{"formula": "α-cristobalite SiO2(101) with 4.9 single silanols per nm²", "case": "reaction O-Sn(NMe2)3* + H2O2 → O-Sn(NMe2)2(OOH)* + HNMe2 (co-reactant's ligand exchange; following O-H* + Sn(NMe2)4 → O-Sn(NMe2)3* + HNMe2; the grafted Sn is bonded to one O of the surface), 1.63 nm² cell", "xc": "HSE06-D3(BJ)//r2SCAN+rVV10", "remark": "not checked against measurements", "reactant Ead (negative for exothermic adsorption) [eV]": -0.87, "E(separated products) − E(separated reactants) [eV]": -0.20, "E_rxn at the preferred site among those considered (non-interacting reactants to non-interacting products) [eV]": -0.32, "energy change on going from infinitely separated reactants to surface-bound products, before any desorb [eV]": -0.98, "ΔE_des (gaseous product) [eV]": 0.79}